DFT results

According to r²SCAN+U, VNb3O5 (space group P-1) has a net magnetic moment μ of 0.00 μ_B/atom.

According to r²SCAN+rVV10, Ta2ScS6 (space group P-31m) has a theoretical density of 5.39 g cm⁻³, a decomposition energy (negative if stable) of 27 meV atom⁻¹, a cohesive energy of the solid of 5.78 eV per atom and a N(E_F) of 0.44 per eV per atom.